tetragonal Ni3Ti5 (P4/mmm), under biaxial strain of +1.2% in the (001) plane | SevenNet-0 (machine-learned potential) | energy relative to the unstrained cell: 1.014 meV/atom | mean in-plane stress, positive in tension: 1.041 GPa